DFT results

Calculations on the band of the O-H stretch of hydrogen-bonded OH bonded to two Zr (one mode per cell) at the reacting site before the step O-H* + O-HfCl3* → (O)2HfCl2* + HCl (earlier: HfCl4 binds at O-H and loses Cl as HCl) on hydroxylated m-ZrO2(-111) (4.5 μ-OH per nm²) (1.3 nm² cell) with PBEsol yield a mean length of the stretching bonds of 0.985 Å.